Calculated properties

With DFT-r2SCAN, we obtain for substitutional Au on the Cu site (Au(Cu)) in Ni4Cu4Zn [I4/mmm, #139] (1 in 12) an average DOS within approximately ±0.4 eV of the Fermi level of 0.953 states/eV per atom.

Calculations on GdInS2 [R-3m, #166] with PET-OMat-S (machine-learned potential) yield a volume per atom of 26.6 Å3/atom.

With DFT-PBEsol, we obtain for substitutional Zn on the Fe site (Zn(Fe)) in FeCo3PtNi3 [R-3m, #166] (1 in 4) a ΔE_sub of -0.33 eV.

Calculations on Fe5Pt2PdNi2 [Pmmm, #47] with EAM (force field) yield a lowest Γ-point phonon frequency excluding acoustic modes (imaginary reported as negative) of 35.56 cm-1.

Calculations on a neutral S vacancy defect (Vac(S)) (3-fold site) in Tl2Cu2ZrS4 [C2/m, #12] (27-atom cell, from the pure elements) with vdW-DF3-opt1 (remark: doubtful: it includes the strain energy of another functional's geometry) yield a formation enthalpy of 3.32 eV.

With DFT-PBEsol, we obtain for substitutional Hf on the Ta site (Hf(Ta)) in TaW6Mo [P4/mmm, #123] (1 in 4) a ΔE_sub of 0.31 eV.

Calculations on a neutral In vacancy defect (Vac(In)) (site 2 of 4) in ordered In0.625Al0.375N [Pm, #6] (32-atom cell) with DFT-r2SCAN yield a total spin magnetic moment of the cell of 3 μB and a maximum atom-resolved spin moment of 0.604 μB.

Calculations on the (11-20) surface of Co2NiCu3 [P3m1] (4.9 Å film) with DFT-PBEsol yield an average DOS within approximately ±0.2 eV of the Fermi level of 1.001 states/eV per atom and a maximum atom-resolved spin moment of 1.912 μB.

With DFT-PBEsol, we obtain for substitutional As on the Si site (As(Si)) (next to 2 Ir, 2 Ni, 2 Pt and 2 Si) in IrPtNi2Si4 [Pm, #6] (12.5% As) an average DOS within approximately ±0.4 eV of the Fermi level of 0.295 states/eV per atom.

With rMS-RPBEl, we obtain for substitutional Sb on the Si site (Sb(Si)) in La2Cr2CSi2 [I4/mmm, #139] (25% Sb) an average DOS within approximately ±0.4 eV of the Fermi level of 0.804 states/eV per atom.

Calculations on the (100) surface of LaRuGe3 [I4mm] (6.6 Å film) with r2SCAN+SOC (remark: doubtful: it includes the strain energy of another functional's geometry) yield a surface energy per unit area of 1.17 J/m2.

With DFT-HSE06, we obtain for the (11-20) surface plane of LaYZn2In2 [P-3m1, #164] (4.6 Å film) an average DOS within approximately ±0.2 eV of the Fermi level of 0.530 states/eV per atom.

Calculations on the (111) surface plane of Ti3Te [Pm-3m, #221] (11.8 Å film) with mBEEF yield a vacuum work function of 3.88 eV.

With DFT (LDA), we obtain for the (11-20) surface plane of KScSe2 [R-3m, #166] (7.9 Å film) an E_vac − E_CBM of 3.10 eV.

With r2SCAN+rVV10, we obtain for the (11-20) surface of Sc2CS [P63/mmc] (3.4 Å film) a calculated lowest direct band-gap energy E_dir of 1.672 eV.

Calculations on Pt3S2Se2Te2 [C2/m, #12] with DFT-PBEsol yield a bulk modulus B0 of 47 GPa.

With DFT-r2SCAN, we obtain for InMnVF6 [P312, #149] a magnetization M of 0.78 μ_B/atom.

With DFT-PBEsol, we obtain for the (101) surface plane of Pr2BiO2 [I4/mmm, #139] (3.8 Å film) a vacuum work function of 3.04 eV.

Calculations on the (100) surface plane of Ta3Ge2 [P4/mbm, #127] (3.4 Å film) with r2SCAN+SOC yield a surface energy per unit area of 2.44 J/m2.

Calculations on a neutral Sc vacancy defect (Vac(Sc)) (site 2 of 5) in Sc5Te2 [Cmcm, #63] (28-atom cell, Sc-rich) with DFT-r2SCAN yield a formation enthalpy of 0.38 eV.

Calculations on a neutral As vacancy defect (Vac(As)) (site 1 of 3) in InGa6As3Sb4 [Imm2, #44] (28-atom cell) with DFT-PBEsol yield a calculated electronic gap between occupied and empty levels of 0.000 eV.

With DFT-PBEsol, we obtain for LaRuSi2 [P21/m] an average DOS within approximately ±0.2 eV of the Fermi level of 0.423 states/eV per atom.

With DFT-r2SCAN, we obtain for the (110) surface plane of LaY4Ag [P4/mmm, #123] (10.1 Å film) a surface energy per unit area of 0.89 J/m2.

With DFT-r2SCAN, we obtain for substitutional Se on the Te site (Se(Te)) (site 3 of 5) in Ge7S2Te5 [Cm, #8] (1 in 15) a ΔE_sub of -0.26 eV.